First-principles data

formula, symmetry, system, theory, remark, result
rhombohedral Hf1 In1 S2, R-3m, -, PBEsol, -, DOS near EF (about ±0.2 eV) 0.397 states/eV per atom; average electron speed at the Fermi level 6.249 10⁵ m/s; Voigt–Reuss–Hill shear modulus 15.98 GPa; modulus of elasticity (Hill average) 42.65 GPa; elastic modulus C11 102.3 GPa; elastic modulus C12 29.65 GPa
tetragonal Li10 P2 Se12 Si1, P42mc, "uniaxial ε_[100] = +1%, ε⊥ = 0", PET-OMat-S (machine-learned potential), -, "total energy per atom referenced to zero strain 0.247 meV atom⁻¹; σ (uniaxial, tension positive) 0.346 GPa"
orthorhombic Ni2 Tl2 Tm5, Pbam, -, PBE, 4f levels left out, "calculated Eg sampled on the k-grid (possibly larger than the full-zone gap, set to 0 when less than 0.1 eV) 0.00 eV"
monoclinic Ag1 Bi1 Ni3 Sb2, Cm, [001] axis strained uniaxially by +1.5%, WC, -, DOS near EF (about ±0.2 eV) 0.451 states/eV per atom